rev-vdW-DF2//r2SCAN+rVV10 gives the reaction SiH2Cl* → SiH2* + Cl* (decomposition of an adsorbed fragment; the group's Cl moves to a surface Si atom that is three or more bonds from its site, and its Si atom bonds to a surface Si atom that is two bonds from its site) at the two atoms of one dimer (Si-SiH2Cl and Si-Cl) on otherwise clean silicon (001)-2×1 surface with one phosphorus atom just beneath the site (in-plane supercell area 2.36 nm²) (remark: r2SCAN+rVV10 missed its lab check on barriers; the reference surface relaxed to a lower form) an activation barrier (from the start of the path) of 0.18 eV.
RPBE//r2SCAN+rVV10 predicts that the reaction N-Si(SiCl3)(NH2)2* + NH3 → N-Si(NH2)3* + SiHCl3 (co-reactant's ligand exchange; following N-H* + Si2Cl6 → N-Si(SiCl3)Cl2* + HCl and then N-Si(SiCl3)Cl2* + NH3 → N-Si(SiCl3)Cl(NH2)* + HCl and then N-Si(SiCl3)Cl(NH2)* + NH3 → N-Si(SiCl3)(NH2)2* + HCl; the grafted Si is bonded to one NH of the surface; SiCl3 = trichlorosilyl) on β-phase Si3N4(0001) at coverages of 6.0 NH2 nm⁻² and 6.0 NH nm⁻² (A_cell = 1.50 nm²) (remark: r2SCAN+rVV10 missed its lab check on barriers) has an activation barrier (from the adsorbed state) of 0.87 eV, a transition-state energy (relative to the separated reactants) of 0.81 eV, a reverse barrier (from the adsorbed products) of 0.92 eV and an overall barrier (largest rise from any state to a later one, desorption included) of 0.87 eV.
HSE06-D3(BJ)//r2SCAN+rVV10 gives the ligand transfer F* + HI → I* + HF, which hands I to a top Si atom (originally bonded to 3 O and 1 F) on amorphous-phase SiO2, θ(F) = 4.1 nm⁻² (1.45 nm² slab cell) (remark: r2SCAN+rVV10 missed its lab check on barriers; one patch of a glass that a learned potential made; the surface is metastable, as it has a lower form) an activation barrier (from the adsorbed state) of 1.99 eV, a transition-state energy (relative to the separated reactants) of 1.60 eV, a reverse barrier (from the adsorbed products) of 1.14 eV and an overall barrier (largest rise from any state to a later one, desorption included) of 1.99 eV.
r2SCAN+rVV10 predicts that the etch step (*Ge)SiCl3 → *GeCl + SiCl2(g) (SiCl2 leaving) on hydrogen-terminated germanium (111) with one Ge-H bond per top-layer atom (A_cell = 1.25 nm²) (remark: this method missed its lab check on barriers; the products lie above the transition state; the saddle covers only part of the step) has an activation barrier of 1.99 eV and an overall barrier (largest rise from any state to a later one, desorption included) of 2.32 eV.
RPBE//r2SCAN+rVV10 gives the reaction O-H* + O-SiCl3* → (O)2SiCl2* + HCl (later ligand exchange; following O-H* + SiCl4 → O-SiCl3* + HCl; the grafted Si is bonded to two O of the surface) on hydroxylated HfO2(-111) of the monoclinic phase, with 2.3 terminal and 2.3 bridging OH groups per nm² (A_cell = 1.31 nm²) (remark: r2SCAN+rVV10 missed its lab check on barriers; other bonds change too; the forward barrier counts from a state in which a bond has already changed; the saddle may be that of another motion) an activation barrier (from an intermediate) of 0.86 eV and a reverse barrier (from an intermediate) of 0.42 eV.
RPBE//r2SCAN+rVV10 gives the reaction GaCl3(g) → GaCl2* + Cl* (dissociative adsorption) at the two atoms of one dimer (bare As and bare As) on clean c(4×4)β surface of AlAs(001) (middle dimer in the block, 1.28 nm² in-plane cell) (remark: r2SCAN+rVV10 missed its lab check on barriers) an activation barrier (from the adsorbed state) of 1.62 eV, a transition-state energy (relative to the separated reactants) of 1.56 eV and a reverse barrier of 1.17 eV.
RPBE//r2SCAN+rVV10 predicts that the reaction O-H* + (O)2AlMe* → (O)3Al* + CH4 (later ligand exchange; following O-H* + AlMe3 → O-AlMe2* + CH4 and then O-H* + O-AlMe2* → (O)2AlMe* + CH4; the grafted Al is bonded to two O and one OH of the surface) on hydroxylated α-Al2O3(0001) with 15.3 bridging OH/nm² (in-plane supercell area 1.37 nm²) (remark: r2SCAN+rVV10 missed its lab check on barriers) has an activation barrier of 1.13 eV and a reverse barrier (from the adsorbed products) of 1.18 eV.
r2SCAN+rVV10 predicts that the reaction GeH4(g) + Cl* → GeH3* + HCl(g) (exchange with a surface group; the two bonds swap partners) at a surface Sn atom next to Ge on Cl-passivated Ge(001)-(2×1) (in-plane supercell area 2.56 nm²) (remark: not checked against measurements) has an activation barrier (from the adsorbed state) of 1.48 eV, a transition-state energy (relative to the separated reactants) of 1.31 eV, a reverse barrier (from the adsorbed products) of 1.39 eV and an overall barrier (largest rise from any state to a later one, desorption included) of 1.48 eV.
r2SCAN+rVV10 gives the etch step (*O)2(*SiCl)SiCl + Cl(g) → (*O)2SiCl2 + *SiCl• (Cl• breaking the Si-Si dimer bond; O inserted in two of its back bonds) on Si(100)-(2×1) slab fully Cl-capped at the dimers, one Cl per dimer atom (1.18 nm² slab cell) (remark: this method missed its lab check on barriers; a lower path may exist; semilocal DFT tends to lower or remove radicals' barriers) an activation barrier (from the adsorbed state) of 0.36 eV.
HSE06-D3(BJ)//r2SCAN+rVV10 gives the reaction H* + H* → H2(g) (recombinative desorption) at two bonded surface atoms (Ga-H and As-H) on otherwise bare GaAs(110) with its in-plane lattice constants changed by −1.5% (in-plane supercell area 1.31 nm²) (remark: r2SCAN+rVV10 missed its lab check on barriers; a higher saddle may lie on the way) an activation barrier of 1.43 eV and a reverse barrier (from the adsorbed products) of 1.34 eV.
HSE06-D3(BJ)//r2SCAN+rVV10 with a ωB97M-V cluster correction gives the etch step (*Ge)2SiCl2 + H(g) → (*Ge)SiHCl2 + *Ge• (H• breaking the Si-Ge back bond, from the Si side; once the site has reacted with 1 Cl2) on Si0.5Ge0.5(100)(2×1) with two Cl per dimer (one on each atom) (site with one Si having initial d(Si–Cl) = 2.03, 2.09 Å and d(Si–Ge) = 2.37, 2.43 Å, breaking the 2.43 Å bond, cell area 1.22 nm²) (remark: r2SCAN+rVV10 missed its lab check on barriers; a lower path may exist; for an etchant aimed at that atom, though a free one may go elsewhere; includes the strain of a crowded layer; one random arrangement of the alloy; semilocal DFT tends to lower or remove radicals' barriers; the saddle may be that of another motion) an activation barrier (from the adsorbed state) of 0.12 eV, a transition-state energy (relative to the separated reactants) of 0.13 eV, a reverse barrier of 1.85 eV and an overall barrier (largest rise from any state to a later one) of 0.13 eV.
RPBE//r2SCAN+rVV10 gives the ligand transfer F* + TiCl4 → Cl* + TiFCl3, which hands Cl to a top Ga atom (originally bonded to 6 F) on GaF3(01-12) (6-fold coordinated site) (2.01 nm² slab cell) (remark: r2SCAN+rVV10 missed its lab check on barriers; a higher saddle may lie on the way; the saddle covers only part of the step; the saddle may be that of another motion) an activation barrier (from the adsorbed state) of 0.43 eV, a transition-state energy (relative to the separated reactants) of 0.65 eV and a reverse barrier (from the adsorbed products) of 0.33 eV.
RPBE//r2SCAN+rVV10 predicts that the reaction NH3(g) + Cl* → NH2* + HCl(g) (exchange with a surface group; the molecule's H atom bonds to the surface group's Cl atom, and the rest of the molecule stays on the surface) at a surface In atom on H/InN(0001), with the reaction site excluded from the H coverage (H on 3 of every 4 surface atoms, including a neighbouring In, 1.30 nm² slab cell) (remark: not checked against measurements; a lower path may exist; no saddle was found) has an activation barrier (from the adsorbed state) of 2.02 eV.
ωB97M-V//r2SCAN+rVV10 predicts that the ligand transfer F* + SnCl4 → Cl* + SnFCl3, which hands Cl to a top In atom (originally bonded to 3 O and 3 F) on In2O3(111) (bixbyite, Ia-3, fluorinated surface, 3.4 F/nm²) (1.78 nm² slab cell) (remark: r2SCAN+rVV10 missed its lab check on barriers; a higher saddle may lie on the way; the barrier may be largely the molecule's release from another site; the reagent may bind far more strongly at the surface's O) has an activation barrier (from the adsorbed state) of 1.35 eV and an overall barrier (largest rise from any state to a later one, desorption included) of 1.89 eV.
RPBE//r2SCAN+rVV10 gives the etch step (*Si)CH3 + H(g) → *Si• + CH4(g) (H• breaking the last C-Si back bond, from the C side; once the site has reacted with 2 H2) on H/4H-SiC(000-1) at a coverage of one H on every surface C site (A_cell = 0.98 nm²) (remark: r2SCAN+rVV10 missed its lab check on barriers; a lower path may exist; on the hexagonally stacked one of this polytype's two terraces; semilocal DFT tends to lower or remove radicals' barriers) an activation barrier (from the adsorbed state) of 0.16 eV, a transition-state energy (relative to the separated reactants) of 0.22 eV and an overall barrier (largest rise from any state to a later one, desorption included) of 0.22 eV.
rev-vdW-DF2//r2SCAN+rVV10 gives the reaction O-H* + TiCl4 → O-TiCl3* + HCl (first ligand exchange) on hydroxylated m-ZrO2(-111) (2.3 terminal OH, 2.3 bridging OH and 2.3 H2O nm⁻²) (A_cell = 1.33 nm²) (remark: r2SCAN+rVV10 missed its lab check on barriers; a lower path may exist; other bonds change too) an activation barrier (from the adsorbed state) of 0.82 eV, a transition-state energy (relative to the separated reactants) of -0.94 eV, a reverse barrier (from an intermediate) of 0.86 eV and an overall barrier (largest rise from any state to a later one, desorption included) of 0.82 eV.
r2SCAN+rVV10 predicts that the etch step (*Sb)2(*SbH)GaBr → the surface without it + GaBr(g) (GaBr leaving; once the site has reacted with 1 HBr) on pristine GaSb(110) surface (1.58 nm² slab cell) (remark: not checked against measurements; it's only for a move to another site; the saddle may be that of another motion) has an activation barrier of 1.94 eV, a reverse barrier (from the adsorbed products) of 0.86 eV and an overall barrier (largest rise from any state to a later one, desorption included) of 2.22 eV.
ωB97M-V//r2SCAN+rVV10 predicts that the ligand transfer Cl* + H(Me2amd) → Me2amd* + HCl (Me2amd = N,N'-dimethylacetamidinate), which hands Me2amd to a top La atom (originally bonded to 8 Cl) on (10-10) LaCl3 (1.96 nm² slab cell) (remark: r2SCAN+rVV10 missed its lab check on barriers; a lower path may exist) has an activation barrier (from the adsorbed state) of 2.10 eV, a transition-state energy (relative to the separated reactants) of 0.54 eV, a reverse barrier (from the adsorbed products) of 0.12 eV and an overall barrier (largest rise from any state to a later one, desorption included) of 2.10 eV.
rev-vdW-DF2//r2SCAN+rVV10 gives the reaction AlMe3 → AlMe2* + Me* (dissociative adsorption) on pristine MgO(100) surface (in-plane supercell area 1.41 nm²) (remark: r2SCAN+rVV10 missed its lab check on barriers) an activation barrier (from the adsorbed state) of 2.02 eV, a transition-state energy (relative to the separated reactants) of 0.36 eV and a reverse barrier of 0.06 eV.
RPBE//r2SCAN+rVV10 gives the reaction F* + SiF3* → SiF4 (ligand's removal by a reducing agent's fragment; following SiF4 → SiF3* + F*; the grafted Si is bonded to two Cu of the surface) on clean copper (111) surface (in-plane supercell area 0.88 nm²) (remark: not checked against measurements) an activation barrier of 0.33 eV and a reverse barrier (from the adsorbed products) of 0.23 eV.
r2SCAN+rVV10 gives the reaction Cl* + H* → HCl(g) (recombinative desorption) at two bonded surface atoms (Al-Cl and Sb-H) on otherwise clean (110)-oriented AlSb surface (in-plane supercell area 1.61 nm²) (remark: this method missed its lab check on barriers) an activation barrier of 1.45 eV, a reverse barrier (from the adsorbed products) of 0.15 eV and an overall barrier (largest rise from any state to a later one, desorption included) of 1.67 eV.